DFT results

formula & space group & functional & mean interband ε2 from 800 to 2500 nm \\
\hline
AlAu8 & I4/mmm, no. 139 & DFT (r2SCAN) & 28 \\
Au4Sb2Sr3 & C2/m, no. 12 & r2SCAN+rVV10 & 9.7 \\
ScNb2B4 & Immm & DFT (r2SCAN) & 21 \\
ordered W0.5Mo0.5Cr & P4/mmm, no. 123 & DFT (r2SCAN) & 39 \\
AgCu3 & R-3m, no. 166 & DFT (r2SCAN) & 2.9 \\
CaY5Bi6 & C2/m & r2SCAN+rVV10 & 13 \\
AlCu2Pt8 & C2/m, no. 12 & DFT (r2SCAN) & 68 \\
Cu2Pt7 & P-31m, no. 162 & DFT (r2SCAN) & 56 \\
LaNiPdP2 & P4/nmm & DFT (r2SCAN) & 30 \\
CaCu2Sr2 & P4/mbm, no. 127 & DFT (r2SCAN) & 40 \\
ScNb & P21/m & DFT (r2SCAN) & 42 \\
Ga4La3Pt7 & C2/m, no. 12 & DFT (r2SCAN) & 38 \\
CaPd6Ga4 & P-6m2 & DFT (r2SCAN) & 43 \\
SiTi3 & I4/mmm, no. 139 & DFT (r2SCAN) & 46 \\
AlBa3Ge3 & Imm2, no. 44 & DFT (r2SCAN) & 13 \\
Ga2Rh2Sr & I4/mmm, no. 139 & DFT (r2SCAN) & 38 \\